First-principles data

Q: What does DFT (PBE) give for Zn substituting for Al in GaAlO3 (R-3) (12.5% Zn)?
A: The lattice constant a is 4.954 Å, the unit-cell edge length c is 13.45 Å, the average distance from the dopant site to its 6 nearest neighbors is 2.067 Å and the atomic volume change ΔΩ/Ω$_{0}$ is 1.376 %.

Q: What does DFT (PBE) give for In substituting for Si (next to 4 Co, 2 Pt and 2 Si) in CoPtSi2 (Pmc21) (25% In)?
A: The lattice constant a is 3.448 Å, the b is 6.139 Å, the unit-cell edge length c is 5.547 Å, the average distance from the dopant site to its 8 nearest neighbors is 2.683 Å and the atomic volume change ΔΩ/Ω$_{0}$ is 8.994 %.

Task: estimate the r2SCAN meta-GGA result for rhombohedral ordered Ge$_{1.5}$Si$_{1.5}$N$_{4}$ (R3, rhombohedral).
Answer: lattice constant a 9.366 Å and unit-cell edge length c 5.750 Å

Task: estimate the r2SCAN meta-GGA result for hafnium replacing titanium in orthorhombic ordered Zr$_{0.5}$Ti$_{0.5}$Si$_{2}$ (Amm2, orthorhombic) (on 1 of 5 sublattice sites).
Answer: lattice constant a 3.619 Å, b 3.621 Å, unit-cell edge length c 14.37 Å, average distance from the dopant site to its 10 nearest neighbors 2.736 Å and atomic volume change ΔΩ/Ω$_{0}$ 1.367 %

Q: What does r²SCAN+rVV10 give for SiC (P-6m2)?
A: The lattice constant a is 3.079 Å, the unit-cell edge length c is 6.828 Å, the density ρ is 2.376 g/cm³, the ⟨d$_{NN}$⟩ is 1.778 Å and the average spacing between neighboring layers is 3.414 Å.
In experiments on SiC (4H, P63mc), the density is 3.16 g/cm³.

Task: estimate the r2SCAN meta-GGA result for carbon replacing nitrogen (site 6 of 6) in monoclinic ordered In$_{0.5}$Al$_{0.5}$N (Cm, monoclinic) (on 1 of 18 sublattice sites).
Answer: lattice constant a 12.25 Å, b 3.286 Å, unit-cell edge length c 7.980 Å, average distance from the dopant site to its 4 nearest neighbors 2.102 Å and atomic volume change ΔΩ/Ω$_{0}$ 0.600 %

Task: estimate the DFT (PBE) result for aluminum replacing zinc in rhombohedral ordered Mg$_{0.5}$Zn$_{0.5}$O (R-3m, rhombohedral) (on 1 of 7 sublattice sites).
Answer: lattice constant a 3.052 Å, unit-cell edge length c 14.84 Å, average distance from the dopant site to its 6 nearest neighbors 2.006 Å and atomic volume change ΔΩ/Ω$_{0}$ 0.889 %

Q: What does rev-vdW-DF2 give for substitutional bismuth in t-tellurium (+1.6% equibiaxial strain parallel to (0001), Bi doping level 3.7%)?
A: The lattice constant a is 4.464 Å, the unit-cell edge length c is 5.904 Å, the average distance from the dopant site to its 2 nearest neighbors is 3.000 Å and the atomic volume change ΔΩ/Ω$_{0}$ is -0.513 %.